Calculated properties

Q: What does r2SCAN+rVV10 give for the etch step (*Ge)(*Si)(*SiI)GeI → (*Ge)(*Si)GeI2 + *Si (I moving from its neighbour; once the site has reacted with 1 I2) on bare Si0.5Ge0.5(100), with buckled dimers (p(2×2)) (1.22 nm² cell) (remark: one random arrangement of the alloy; other bonds change too; the saddle covers only a later part of the step; so low a frequency is only rough)?
A: The lower bound for the imaginary wavenumber at the transition state is 43 cm-1.

Q: What does r2SCAN+rVV10 give for the reaction O-H* + Si2Cl6 → O-Si(SiCl3)Cl2* + HCl (first ligand exchange; SiCl3 = trichlorosilyl) on hydroxylated ZrO2(-111) of the monoclinic phase, with 2.3 terminal and 2.3 bridging OH groups and 2.3 H2O per nm² (cell area 1.33 nm²) (remark: other bonds change too; the saddle covers only a later part of the step; so low a frequency is only rough)?
A: The imaginary wavenumber of the transition state (lower limit) is 45 cm-1.

Q: What does r2SCAN+rVV10 give for the reaction O-AlMeCl* + H → O-AlMe* + HCl (ligand's removal by a hydrogen atom; following O-H* + AlMe2Cl → O-AlMeCl* + CH4; the grafted Al is bonded to one O and one OH of the surface) on OH-terminated α-cristobalite SiO2(101) with 4.9 OH nm⁻² as single silanols (cell area 1.63 nm²) (remark: so low a frequency is only rough)?
A: The imaginary wavenumber of the transition state (lower limit) is 98 cm-1.